1. Na₃GdBr₆ [#148], metal: Na, start: crystal: r2SCAN theoretical Na capacity of the first reduction plateau 19 mAh/g, Qox (first step, Na extraction) 104 mAh/g